{"formula": "hexagonal Ba1 Pd1", "sg": "P6₃/mmc", "xc": "GGA-PBEsol", "remark": "without LO-TO splitting", "highest phonon wavenumber at q = 0 (without LO–TO splitting) [cm⁻¹]": 171}
{"formula": "Ca2PdRh", "sg": "Fm-3m", "xc": "GGA-PBEsol", "minimum optical phonon frequency ω_min at the Γ point (imaginary modes negative) [cm⁻¹]": 92.39, "average distance an electron travels between collisions at 300 K [nm]": 30.04}
{"formula": "trigonal S6 Sn3 Te2 Ti1", "sg": "P3m1", "xc": "HSE06+D3(BJ)", "heat of formation [eV/atom]": -0.67}
{"formula": "NaSrBi", "sg": "F-43m", "xc": "PBEsol+D3", "average electron effective mass [mₑ]": 0.12}